compound & space group & case & functional & remark & result \\
\hline
[Zr(C5H7O2)2(OH)2]⁰(aq) & - & distorted octahedral, singlet, ligand bound by 4 carbonyl O; ligand, in any protonation state: acetylacetonate & B3LYP-D4/C-PCM with no outer waters & - & shortest bond length from Zr to the ligand's carbonyl O 2.133 Å; longest bond length from Zr to the ligand's carbonyl O 2.193 Å; Zr–O(hydroxide) bond distance 1.996 Å \\
Ge(100)-(2×1):H with H–Ge–Ge–H dimers & - & N atom (in C6H18N3Sn; bonded to 2 C and Sn; one of 3 alike) of the adsorbed product of the step Ge-H* + Sn(NMe2)4 → Ge-Sn(NMe2)3* + HNMe2, surface coverage 0.78 nm⁻² & r2SCAN ΔSCF on r2SCAN+rVV10 geometries & not checked against measurements; the product may have lower forms & N 1s binding energy shift with respect to N bound to 2 C and one Sn in gas-phase TDMASn -1.23 eV; ΔBE_initial(N 1s) vs. N bonded to 2 C and Sn in Sn(NMe2)4(g) 0.12 eV; final-state contribution to the N 1s core-level shift vs. N bonded to 2 C and Sn in gas-phase Sn(NMe2)4 -1.35 eV \\
tetragonal copper dialuminide & I4/mcm & La on the Cu site (La_Cu), chemical potentials bounded by the elemental phases or spontaneous vacancy formation, competing compounds not considered & RPBE on r2SCAN geometries & not checked against measurements; the whole cell distorts, so it may depend on the cell's size & solution energy of La under Cu-rich conditions, relative to bulk La 2.61 eV; solution energy of La under Al-rich conditions, relative to bulk La 2.16 eV \\
InMe3 adsorbed on β-Si3N4(0001) with 6.0 Cl and 6.0 NH per nm² & - & coverage 0.67 per nm², reacted: split into InC2H6Cl (with Cl from the surface, unbound) and CH3 (on Si), 1 In-C bond opened & rev-vdW-DF2//r2SCAN+rVV10 & not checked against measurements; other products may be lower & adsorption energy with surface reaction, referenced to the gas-phase molecule (exothermic negative) -1.23 eV \\
zinc-blende aluminum arsenide & F-43m & H–H defect pair (H_i–H_i), charge 0, atom: Al with 4 As at 2.45 to 2.49 Å, 2.3 Å from the defect & r2SCAN ΔSCF & such values missed their lab check, which had only other elements; one k-point can split like atoms by about 0.3 eV & Al 2p binding energy shift with respect to the pristine bulk 0.04 eV; initial-state contribution to the Al 2p core-level shift relative to the perfect crystal 0.06 eV; core-hole screening component of the aluminum 2p XPS chemical shift vs. the defect-free crystal -0.02 eV \\
Ga(OH)2(H2O)-PH2 + Br2 reaction in water (Ga–P bond oxidation, cluster model of GaP) & - & 3 extra explicit H2O, [etchant] = 1 M, multistep oxidation pathway & ωB97M-V/SMD//B3LYP-D4 & this method missed its lab check; includes the metal's uptake of water; the metal may hold too few waters & electronic energy of the intermediate relative to the separated reactants (with the bond whole and no new group other than water on the metal after the oxidant has split) -246.6 kJ/mol \\
amorphous In-Ga oxide (In:Ga = 1:2) & - & O atom (bonded to 2 In and 1 Ga; 3.27 Å from the defect) at an O vacancy (charge 0; the missing O was bonded to 1 In and 2 Ga; nearest metals Ga at 1.7 Å, In at 1.8 Å, Ga at 2.4 Å, Ga at 3.4 Å and Ga at 3.4 Å) & DFT (r2SCAN) & not checked against measurements; a learned potential made the glass; it may ionize in a larger cell; with the core hole its sign may differ & O 1s XPS binding energy shift (initial-state approximation) referenced to the mean of all O sites in the defect-free film -0.36 eV; ΔEB(O 1s, initial state) with respect to the same site in the defect-free cell -0.03 eV \\
aqueous [Pd(C3H3O4)(H2O)3]⁺ & - & square planar, singlet, ligand bound by 1 carboxyl O, protonated at carboxyl O; ligand, in any protonation state: malonate & B3LYP-D4/C-PCM with 12 explicit outer waters & - & average Pd–O(carboxyl) bond length 2.001 Å; average Pd–Ow bond distance 2.049 Å; number of hydrogen bonds accepted from the solute by outer-shell water molecules 6; number of H-bonds accepted by the solute from the outer waters 5 \\
cubic aluminum antimonide & F-43m & Rh on the Al site (Rh_Al) & DD-RSH-CAM & - & d_min(Rh–Sb), q = +1 2.58 Å; off-center distance of the Rh dopant, charge state +1 0.01 Å; d_min(Rh–Sb), q = 0 2.54 Å; off-center distance of the Rh dopant, charge state 0 0.29 Å; d_min(Rh–Sb), q = -1 2.62 Å; off-center distance of the Rh dopant, charge state -1 0.07 Å \\
cubic gold & Fm-3m & diffusion of interstitial F, at 1 bar F2, assuming a dilute solution and no compound formation & r2SCAN + harmonic transition-state theory & not checked against measurements; beyond the dilute limit, so only a formal value & common logarithm of the permeability coefficient in atoms per metre per second at 100 °C 15.9 \\
surface reaction Mo(NH)F4(ads) + H(ads) → Mo(NH)F3(ads) + HF(ads) on Mo/N-terminated β-Mo2N(001) & - & - & harmonic transition-state theory on rev-vdW-DF2 & this method missed its lab check on barriers; only an estimate, as no saddle converged & 200 °C forward rate constant per site at unit coverages, log10(k/s⁻¹) -7.6; 300 °C forward rate constant per site at unit coverages, log10(k/s⁻¹) -3.9; 400 °C forward rate constant per site at unit coverages, log10(k/s⁻¹) -1.2 \\
the gas-phase ligand exchange TaHI4 + BH3 → TaH2I3 + BH2I & - & - & collision-limit rate theory on CCSD(T)//ωB97X-D3(BJ) & not checked against measurements; no saddle was found, and the real rate may be far lower; the pair may be trapped as a complex & decadic logarithm of an upper limit on the reaction rate constant in cm³ per molecule per second at 100 °C in the high-pressure limit -17.2; decadic logarithm of an upper limit on the reaction rate constant in cm³ per molecule per second at 200 °C in the high-pressure limit -15.2; decadic logarithm of an upper limit on the reaction rate constant in cm³ per molecule per second at 300 °C in the high-pressure limit -13.9; decadic logarithm of an upper limit on the reaction rate constant in cm³ per molecule per second at 400 °C in the high-pressure limit -12.9 \\